DFT results

Q: What does DD-PBE0 on HSE06 geometries give for B on Al's site next to Sc on Al's site in wurtzite AlN (P63mc) (charge -1, spin 1/2, about C1 symmetry, nucleus: N with 1 B at 1.55 Å, 2 Al at 1.91 to 1.93 Å and 1 Sc at 2.11 Å, 2.11 Å from the atom with the most spin)?
A: The ¹⁴N Fermi contact hyperfine constant is 25.1 MHz, the ¹⁴N anisotropic hyperfine constant b (A∥ = a + 2b) is 1.71 MHz, the e²Qq/h (¹⁴N) is -1.67 MHz and the ∫(ρ↑ − ρ↓) dV over the atom's Voronoi cell is 0.054 electrons.